Calculated properties

We ran r2SCAN with spin–orbit coupling on V4Mn3Ni (Pmmm) and found that its Ni orbital magnetic moment (spin quantization axis along b) is 0.011 μ_B.
We ran DFT-r2SCAN on Pt2GaSn (P21/m) and found that its electric field gradient Vzz at Pt is -23.3 ×10²¹ V/m² and its Pt quadrupolar asymmetry parameter ηQ is 0.16.
We ran r2SCAN with HSE06's shift on glassy Ge20Sb20Si14Te46 (remark: a learned potential made the glass; this method failed a lab check: Tauc gap, between like materials) and found that its calculated Tauc gap energy ET is 0.682 eV.
We ran DFT-r2SCAN on gold-197 Mössbauer spectra of Mg3Au2Sn (P4/mmm) and found that its gold quadrupole splitting Δ is 0.28 mm/s, its electric field gradient Vzz at Au is 2.59 ×10²¹ V/m² and its Au quadrupolar asymmetry parameter ηQ is 0.00.
We ran DFT-r2SCAN on KMnIrO6 (P312) and found that its calculated E_gap with SO coupling is 0.05 eV.
When Y2Co3Ge (R-3m) is calculated with r2SCAN with spin–orbit coupling, the m_orb(Y) for M ∥ a is -0.018 μ_B.
When Cu2BeSnTe4 (I-4) is calculated with GW (G0W0 from HSE06), the calculated smallest direct band-gap energy Eg,dir is 1.21 eV, the calculated E_gap with SO coupling is 0.85 eV and the calculated min. direct gap (incl. SOC) is 1.02 eV.
When Co3Ni (Cmmm) is calculated with r2SCAN with spin–orbit coupling, the mL(Ni) with spins along the c direction is 0.037 μ_B.
We ran DFT-r2SCAN on AuSn (I4/mmm) and found that its electric field gradient Vzz at Au is -5.14 ×10²¹ V/m², its Au quadrupolar asymmetry parameter ηQ is 0.42, its magnitude of e²qQ/h at the Au site is 68.0 MHz and its highest nuclear quadrupole resonance frequency of gold is 35.0 MHz.
We ran r2SCAN with spin–orbit coupling on TlMnCrI6 (P312) and found that its mL(Mn) with spins along the c direction is 0.031 μ_B, its mL(I) with spins along the c direction is 0.012 μ_B, its m_orb(Mn) for M ∥ [1 −1 0] is 0.027 μ_B and its m_orb(I) for M ∥ [1 −1 0] is 0.012 μ_B.
We ran r2SCAN+rVV10 with HSE06 band edges on the point defect F_O in TaOI2 (C2/m) (host decomposition products as atomic reservoirs) (remark: further charges may be stable) and found that its defect formation energy E^f for a mid-gap Fermi level is -0.16 eV.
We ran DFT-r2SCAN on PtAg14Au (Amm2) and found that its electric field gradient Vzz at Pt is -4.11 ×10²¹ V/m², its Pt quadrupolar asymmetry parameter ηQ is 0.47, its electric field gradient Vzz at Au is -13.8 ×10²¹ V/m², its Au quadrupolar asymmetry parameter ηQ is 0.01, its magnitude of e²qQ/h at the Au site is 182 MHz and its highest nuclear quadrupole resonance frequency of gold is 91.1 MHz.
We ran r2SCAN+rVV10 on NaAgOsBr6 (P-31c) and found that its electric field gradient Vzz at Os is 29.7 ×10²¹ V/m², its Os quadrupolar asymmetry parameter ηQ is 0.78, its magnitude of e²qQ/h at the Os site is 617 MHz and its highest nuclear quadrupole resonance frequency of osmium is 339 MHz.
We ran DFT-HSE06 on Ba2RhZrO6 (Fm-3m) and found that its largest sphere-integrated Rh moment magnitude is 0.64 μ_B.
When the point defect Si_V in α-magnesium pyrovanadate (crystallographic site 4e at (0.19, 0.02, 0.81), synthesis conditions most favoring the defect) is calculated with r2SCAN with HSE06 band edges (remark: further charges may be stable), the defect formation energy E^f for a mid-gap Fermi level is 1.24 eV.
When SrSnIrO6 (P-31c) is calculated with DFT-r2SCAN, the net magnetic moment μ is 0.00 μ_B/atom.
We ran r2SCAN with spin–orbit coupling on La2Mn2C2N (C2/m) and found that its orbital moment of Mn with magnetisation in the [0.46 0 1] direction is -0.006 μ_B, its orbital moment of Mn with magnetisation in the [1 0 −0.60] direction is -0.001 μ_B and its orbital moment of C with magnetisation in the [1 0 −0.60] direction is -0.003 μ_B.
When CsV4S8 (C2) is calculated with DFT-r2SCAN, the energy above hull (E_hull) is 0.0 meV per atom, the crystal binding energy relative to isolated atoms is 4.50 eV per atom and the crystal density is 2.93 g/cm³.
When cuprostibite (dicopper antimonide) is calculated with DFT-PBEsol, the formation energy from the elements is 0.01 eV per atom. In experiments on it, the formation enthalpy is -11.7 kJ/mol (298 K).
When the 197Au Mössbauer spectrum of LaAuIn2 (Cmcm) is calculated with DFT-r2SCAN, the gold quadrupole splitting Δ is 0.70 mm/s, the electric field gradient Vzz at Au is 6.40 ×10²¹ V/m² and the Au quadrupolar asymmetry parameter ηQ is 0.43.
When Eu2IrGa3 (P63/mmc) is calculated with DFT-r2SCAN, the magnitude of e²qQ/h at the Ir site is 95.6 MHz and the highest nuclear quadrupole resonance frequency of iridium is 48.7 MHz.
We ran r2SCAN+U on SrNi2V2O8 (R-3) (at 300 K) and found that its cutoff frequency for 50% of the phonon heat transport is 95 1/cm.
We ran r2SCAN+U on RbCr(SO4)2 (P-3) (at a temperature of 600 K) and found that its frequency below which phonons contribute 50% of κL in 100 nm grains is 110 1/cm and its frequency below which phonons contribute 90% of κL in 100 nm grains is 1131 1/cm.
When NbV2As3 (Pmc21) is calculated with r2SCAN with spin–orbit coupling, the Nb orbital magnetic moment (spin quantization axis along b) is 0.002 μ_B.
When MgCoSn (P4/nmm) is calculated with r2SCAN with spin–orbit coupling, the m_orb(Co) for M ∥ [1 −1 0] is 0.087 μ_B and the m_orb(Co) for M ∥ [110] is 0.065 μ_B.
We ran r2SCAN with HSE06 band edges on the point defect Mn_Mg in MgBeSe2 (I-42d) (in the growth limit that most favours this defect) and found that its formation energy at the VBM for charge state +2 is 0.30 eV, its formation energy at the VBM for charge state +1 is -0.28 eV and its formation energy at the VBM for charge state 0 is 0.01 eV.
We ran r2SCAN+U with HSE06's shift on glassy Si0.57B0.23La0.2O1.785 (remark: a learned potential made the glass) and found that its calculated Tauc gap energy ET is 6.646 eV and its index of refraction (n) for 633 nm light is 1.621.
We ran DFT-r2SCAN on gold-197 Mössbauer spectra of Ca3AuGe3 (C2/m) and found that its gold quadrupole splitting Δ is 3.21 mm/s, its electric field gradient Vzz at Au is 30.2 ×10²¹ V/m² and its Au quadrupolar asymmetry parameter ηQ is 0.13.
When BaCuPuSe3 (Cmcm) is calculated with r2SCAN+rVV10, the number of 5p electrons per barium atom in filled states is 6.0, the occupied Ba 5p band centre relative to the VBM is -13.70 eV, the number of 3d electrons per copper atom in filled states is 9.7, the occupied Cu 3d band centre relative to the VBM is -2.51 eV, the number of 6d electrons per plutonium atom in filled states is 2.2 and the number of 5f electrons per plutonium atom in filled states is 5.4.
When TeS (P1) is calculated with r2SCAN+rVV10, the square root of the per-axis mean-square displacement (MSD) of Te at 298 K is 0.134 angstrom and the square root of the per-axis mean-square displacement (MSD) of S at 298 K is 0.145 angstrom.
We ran DFT-r2SCAN on AuGa2 on top of AlP(001) and found that its specific interfacial energy is 0.77 J/m^2.
We ran DFT-r2SCAN on K3CoO2 (Pnma) and found that its Bader volume averaged over K sites is 21.3 Å3, its Bader volume averaged over Co sites is 28.3 Å3 and its Bader volume averaged over O sites is 18.0 Å3.